When GaSb is calculated with PBE+D3(BJ), the atomic volume is 29.4 Å³/atom.

When Cd_Mg (11-fold site) in Mg3Au [P63/mmc, no. 194] (1-in-24 doping, with -0.8% equibiaxial strain parallel to (0001)) is calculated with PET-OMAD-S (machine-learned potential), the substitution energy is 0.01 eV.